Simulation summary

We ran PET-OMat-S (machine-learned potential) on an Al dopant on a Fe site (AlFe) (15-fold site) in xifengite (Fe5Si3) (1/20 substitution) and found that its substitution energy E_sub is 0.1 eV. When a Nb dopant on a Mo site (Nb_Mo) in cesium vanadium molybdenum oxide (CsVMo2O8) (#147) (1/6 substitution) is calculated with DFT-PBEsol, the substitution energy E_sub is -1.7 eV.